DFT results

| crystal | symmetry | system | method | remark | result |
|---|---|---|---|---|---|
| surface reaction MoO(CH$_2$CHCH$_2$)_ads → MoO_ads + CH$_2$CHCH$_2$_ads over Mo(110) | - | - | rev-vdW-DF2 | this method missed its lab check; no saddle, as the path falls straight to the products | E$_{max}$(proposed path) − E(adsorbed reactant) 1.17 eV |
| reaction cyclo[CCCHCHCHCH]* → CCHCHCHCHC* on Si-terminated C54-TiSi2(111) | - | - | harmonic transition-state theory on rev-vdW-DF2 | this method missed its lab check on barriers; the surface itself rearranges; a much lower path may exist | log10(k$_f$/s⁻¹) at 200 °C -8.2; log10(k$_f$/s⁻¹) at 300 °C -4.6; log10(k$_f$/s⁻¹) at 400 °C -2.0; log10(k_−1/s⁻¹), reverse step, T = 300 °C 3.6 |
| bare (010) surface plane of NiSi (Pnma indexing, shortest cell edge along b) | - | MoCl5 adsorbed on a full inhibitor layer of aniline (bound by aniline → C6H6N* + H*; 2.7 per nm²), in-plane cell area 1.13 nm² | rev-vdW-DF2//r2SCAN+rVV10 | not checked against measurements; the slab has a lower form | molecular E$_{ads}$, negative for exothermic adsorption -2.04 eV |
| gas-phase dissociative electron attachment e⁻ + MoCp(allyl) → Mo(allyl) + Cp⁻ | - | - | PBE0-D3(BJ)//ωB97X-D3(BJ) | not checked against measurements; a ground state's spin is unsure | 0 K thermochemical threshold energy 2.37 eV |
| aqueous cleavage of the In-O bond of In(OH)2(H2O)-OZn(OH)(H2O)2 (a cluster model of an oxide of In, Ga, Zn or Sn, such as IGZO or ITO) by HF | - | 3 additional explicit waters, etchant concentration 1 mol/L, via initial coordination of the entering group to the metal | PBE0-D3(BJ)/SMD//B3LYP-D4 | this method missed its lab check; the change with temperature is unreliable; the metal has fewer neighbors than in many solids, so may react far more easily than its film; the metal may hold too few waters; ωB97M-V's barriers on metals are below measured ones; forms with a further bridge, which can be much lower, were left out | common logarithm of the transition-state theory (TST) rate per bond per second in 1 molar etchant at 80 °C 7.8 |
| wurtzite GaN alloyed with Ca and Hf at 25% and 25% of the cation sites, respectively | - | cell and ions relaxed to zero stress, one Ga$_{24}$Ca$_{12}$Hf$_{12}$N$_{48}$ SQS cell, single ferroelectric domain | HSE06 | not checked against measurements | second-order elastic constant C11 219 GPa; second-order elastic constant C12 120 GPa; second-order elastic constant C13 107 GPa; second-order elastic constant C33 163 GPa; second-order elastic constant C44 66 GPa |
| wurtzite Ga$_{0.75}$Sc$_{0.25}$N containing 2.08 at.% yttrium relative to total cations | - | zero external stress, random alloy modelled by one Ga$_{35}$Sc$_{12}$YN$_{48}$ SQS | HSE06 | not checked against measurements | longitudinal acoustic velocity along c (open circuit) 7.30 km/s |
| monoclinic HfO2 | P21/c | interstitial F next to interstitial H, charge -1, spin 1/2, about C1 symmetry, nucleus: Hf with 7 O at 2.07 to 2.25 Å, 3.19 Å from the atom with the most spin | DD-PBE0 on HSE06 geometries | hardly checked against measurements for such a metal; this charge is never the stable one; the orbital term is left out, and may be large; the isotropic part lacks core polarization | isotropic hyperfine coupling constant of ¹⁷⁷Hf -18.2 MHz; ¹⁷⁷Hf anisotropic hyperfine parameter b (A∥ = a + 2b) 5.73 MHz |
| ordered Hf$_{0.5}$Zr$_{0.5}$O$_2$ | #7 | vacancy on the O sublattice, O position, neighbour shell 2 Hf + 2 Zr averaging 2.19 Å, spin moment 1 μB at q = -1, 0 μB at q = -2 | HSE06 + one-dimensional multiphonon theory | such values missed their lab check badly, and real capture can be far faster | electron trapping cross-section at 300 K, direct multiphonon mechanism, trap charge -1 before capture 4.3e-17 cm²; electron trapping cross-section at 150 K, direct multiphonon mechanism, trap charge -1 before capture 1e-17 cm²; electron trapping cross-section at 450 K, direct multiphonon mechanism, trap charge -1 before capture 8.6e-17 cm²; electron trapping coefficient at 300 K via direct multiphonon emission, trap charge state -1 prior to capture 3.7e-10 cm³/s; thermal activation energy of σ$_n$ near 300 K, electron capture at q = -1 0.05 eV |
| α-cristobalite SiO$_2$(101) surface with a single-silanol density of 4.9 nm⁻² | - | reaction Hf-O-H* + InMe3 → Hf-O-InMe2* + CH4 (next cycle's ligand exchange; following O-H* + HfCl4 → O-HfCl3* + HCl and then O-HfCl3* + H2O → O-HfCl2(OH)* + HCl and then O-HfCl2(OH)* + H2O → O-HfCl(OH)2* + HCl and then O-HfCl(OH)2* + H2O → O-Hf(OH)3* + HCl; the grafted Hf is bonded to one O and one OH of the surface), in-plane supercell area 1.63 nm² | transition-state theory on RPBE//r2SCAN+rVV10 | r2SCAN+rVV10 missed its lab check on barriers | lg(r/s⁻¹) per free surface site, gas → TS, 1 Torr, 100 °C -10.9; lg(r/s⁻¹) per free surface site, gas → TS, 1 Torr, 200 °C -8.8; lg(r/s⁻¹) per free surface site, gas → TS, 1 Torr, 300 °C -7.3; lg(r/s⁻¹) per free surface site, gas → TS, 1 Torr, 400 °C -6.3 |
| gallium–molybdenum neutral-atom pair in isolation | - | most stable electronic state found, E = 0 for the dissociated atoms | scalar-relativistic MP2 | not checked against measurements | energy relative to the separated atoms at R = 0.45 Å 2761.9 eV; energy relative to the separated atoms at R = 0.5 Å 2039.6 eV; energy relative to the separated atoms at R = 0.6 Å 1080.0 eV; energy relative to the separated atoms at R = 0.7 Å 598.9 eV; energy relative to the separated atoms at R = 0.8 Å 355.4 eV; energy relative to the separated atoms at R = 0.9 Å 221.6 eV |
| fluorinated α-Al$_2$O$_3$(0001) surface bearing 15.3 bridging F/nm², after 2.2 O/nm² were each substituted by 2 F | - | 1.37 nm² slab cell | r2SCAN+rVV10 | a rebuilt layer, which a real surface needn't reach | mean net atomic charge (Bader) of added F with 2 Al neighbours -0.89 e; ⟨d(F–Al)⟩ for added F bonded to 2 Al 1.823 Å |
| GaN | P63mc | ordered alloy with Al on 1 of 6 Ga sites, wurtzite structure, neutral Ga5AlN6 cell of symmetry P31m | PBEsol | - | lattice constant a$_{avg}$ expressed for the parent unit cell 3.172 Å; c$_{avg}$ (host-cell basis) 5.161 Å |
| bare Rh(111) | - | reaction InMe3 → InMe2* + Me* (dissociative adsorption), 0.99 nm² cell | rev-vdW-DF2//r2SCAN+rVV10 | not checked against measurements; its electronic state is in doubt; r2SCAN+rVV10's magnetism here may be an artefact | reaction energy relative to the separated reactants -2.35 eV |
| cleavage of the Si-N bond in Si(NHSiH$_3$)$_2$(OH)-NHSiH$_3$ (Si3N4 cluster model) by aqueous HF in the presence of HCl | - | 1 M pre-complexed etchant, +3 explicit H2O, associative route, alternative to the lowest route found | ωB97M-V/SMD//B3LYP-D4 | this method missed its lab check; ωB97M-V's Si-N barriers are far below those from measured etch rates | effective activation Gibbs energy at 25 °C (maximum rise above the lowest preceding minimum, reactants included) 27.8 kJ/mol |
| amorphous phase of In-Ga-Zn-O with 1:2:1 cation stoichiometry | - | H atom (of a hydroxyl; nearest O at 1.008 and 1.55 Å; its O has Ga at 1.95 Å (which has 3 O), In at 2.14 Å (6 O)) at interstitial H (charge -1; as a hydroxyl; nearest metals Ga at 2.4 Å, In at 2.5 Å, Ga at 2.8 Å, Ga at 2.9 Å and In at 3.0 Å) | r2SCAN | such values missed their lab check, which had only other elements; a learned potential made the glass; it may ionize in a larger cell; metals trap two of the electrons, and in HSE06 such forms are almost never as stable as charge +1; includes a lasting rearrangement of the glass | nuclear quadrupole coupling constant C_Q of ²H 0.177 MHz; EFG asymmetry parameter η 0.07 |
| TiO$_2$ (rutile) | - | (111) epilayer, strain = 50% of the pseudomorphic value on WO$_2$, SG C2/c, ideal rutile axes a ≤ b | LDA | the same calculation in r2SCAN+rVV10 missed its lab check; r2SCAN+rVV10 missed a lab check of how strain shifts anatase's soft mode; undoped rutile TiO2 comes out much too soft | a-axis soft-mode frequency 113 cm⁻¹; frequency of the soft mode polarized along b 113 cm⁻¹; c-axis soft-mode frequency 92 cm⁻¹; fraction of the a-axis ionic permittivity due to the soft mode 0.24; soft-mode fraction of the ionic dielectric constant along b 0.24; soft-mode share of the c-axis lattice permittivity 0.41 |
| amorphous Al2O3 between TiN(001) electrodes | - | O atom (bonded to 3 Al at 1.74 to 1.82 Å; 3.9 Å into the amorphous Al2O3 from the electrode's outer plane) in a stack | LAK ΔSCF on r2SCAN geometries | atoms' shifts narrowly missed their lab check; one small model of the interface; the stack has a lower, rebuilt form; the shift's zero is unsure by a few tenths of an eV | E$_B$ − ⟨E$_B$⟩ for O 1s (average taken in amorphous Al$_2$O$_3$, 3–5.5 Å from the metal) 0.02 eV |
| interstitial O in amorphous In-Ga oxide (In:Ga = 1:2) | - | at a site where it rests at charge 0 as a peroxide ion, with O bonded to Ga at 1.88 Å, Ga at 2.12 Å, and O bonded to Ga at 2.00 Å, Ga at 2.01 Å, Fermi level at the conduction band minimum, against ½O2 | r2SCAN | a learned potential made the glass; not checked against measurements, and a related check on crystals missed; a single hole may be bound too weakly; one site in one model; includes a lasting rearrangement of the glass | energy required to form the defect in charge state -1 -0.62 eV |
| amorphous oxide of In and Zn in the atomic ratio 1:1 | - | Zn atom (bonded to 4 O; 2.80 Å from the defect) at interstitial H (charge -1; as H on metal; nearest metals In at 1.8 Å, Zn at 1.9 Å, In at 2.5 Å, In at 2.8 Å and Zn at 2.8 Å) | HSE06 on r2SCAN geometries | such values missed their lab check; a learned potential made the glass; usually not the lowest form at this charge | QCC C_Q for Zn-67 11.5 MHz |
| Nb$_2$CS$_2$ | #166 | geometry optimized at the r²SCAN level | r2SCAN | without dispersion, so weakly bound layers or chains may lie too far apart | a-axis ρ₀λ figure of merit in the constant-mean-free-path approximation 13.4 ×10⁻¹⁶ Ω m²; c-axis ρ₀λ figure of merit in the constant-mean-free-path approximation 175 ×10⁻¹⁶ Ω m²; ratio λ/⟨σ⟩ of mean free path to direction-averaged conductivity (constant λ) 19.4 ×10⁻¹⁶ Ω m² |
| interstitial Mg in amorphous Ta$_{36}$Si$_{14}$N$_{50}$ | - | initially placed in the largest voids and relaxed, averaged over sites | r2SCAN | not checked against measurements; a learned potential made the glass; the glass settled further at some sites | solution energy with bulk magnesium as the reference state -0.83 eV |
| wurtzite Al$_{0.67}$Sc$_{0.33}$N containing 16.7 at.% gallium relative to total cations | - | (0001) layer biaxially strained by 0%, one quasi-random Al$_{24}$Sc$_{16}$Ga$_8$N$_{48}$ structure, one polar domain | r2SCAN+rVV10 | this method missed its lab check | d$_{33}$,eff of a clamped film along the film normal 10.79 pm/V |
| bare RuAl (110) substrate | - | N atom (bonded to 2 C and Si) of intact adsorbed SiH3(NiPr2), surface coverage 1.00 nm⁻² | RPBE ΔSCF on r2SCAN+rVV10 geometries | its lab check passed, but had no case like this; at best metastable, as a reacted form is lower | binding energy of the N 1s photoemission line (zero at the Fermi level, calibrated using one measured line) 398.45 eV |
| lithium–technetium neutral-atom pair in isolation | - | most stable electronic state found, E = 0 for the dissociated atoms | scalar-relativistic LDA | not checked against measurements | energy relative to the separated atoms at R = 0.1 Å 8801.7 eV; energy relative to the separated atoms at R = 0.125 Å 6069.6 eV; energy relative to the separated atoms at R = 0.15 Å 4390.2 eV; energy relative to the separated atoms at R = 0.2 Å 2563.7 eV; energy relative to the separated atoms at R = 0.25 Å 1663.5 eV; energy relative to the separated atoms at R = 0.3 Å 1138.6 eV |
| amorphous phase of In-Ga-Zn-O with 5:1:3 cation stoichiometry | - | O atom (neighbours Zn at 2.02 Å (which has 4 O), Zn at 2.04 Å (4 O), In at 2.18 Å (5 O), In at 2.21 Å (6 O)), defect-free, melt-quenched sample 3 | LAK ΔSCF on r2SCAN geometries | not checked against measurements; a learned potential made the glass | O 1s core-level binding energy shift relative to the O average in the defect-free film 0.18 eV |
| wurtzite Ga0.75Sc0.25N with Lu on 4.17% of the cation sites | - | stress-free, one quasi-random Ga34Sc12Lu2N48 cell | PBEsol | not checked against measurements | thickness-extensional coupling factor squared, k_t² 8.6 % |
| Si | - | Fe on a lattice site, defect charge -1, spin moment 1 μ$_B$, 1×10²⁰ defects per cm³, 300 K, BTE-RTA, phonon-electron scattering not included | HSE06 (partly with r2SCAN force constants) + T-matrix and Boltzmann transport | the same calculation in r2SCAN missed its lab check on dopants that give free carriers; leaves out scattering by the defect's spin or reorientation; rough, as its electronic state depends on the k-points | phonon frequency at 50% thermal conductivity accumulation 4.1 THz; phonon mean free path ℓ at which the normalised accumulated κ is 50% 71 nm |
| reactant complex of the gas-phase reaction Ru(cyclo[CHCHCHCHN])(EtCp) + C6H5OH → Ru(OC6H5)(EtCp) + cyclo[CHCHCHCHNH] | - | singlet; second reactant: a molecular model of a phenolic hydroxyl; surface modeled: an oxidised carbon mask, or a resist | PBE0-D3(BJ)//ωB97X-D3(BJ) | not checked against measurements | enthalpy relative to the separated reactants at 298 K -53.4 kJ/mol |
| an interstitial O2 molecule in amorphous InGaZnO4 | - | - | HSE06 | a learned potential made the glass; not checked against measurements, and a related check on crystals missed | standard deviation over sites beside voids of the effective correlation energy U 0.48 eV |
| GaH(NH$_3$) → Ga(NH$_3$) + H (gas phase) | - | - | r2SCAN-D4//ωB97X-D3(BJ) | not checked against measurements | BDE(0 K) 2.77 eV |
| gaseous SiCl2(OiPr) | - | name: dichloro(isopropoxo)silicon | ωB97X-D3(BJ) | - | zero-point vibrational energy 2.807 eV |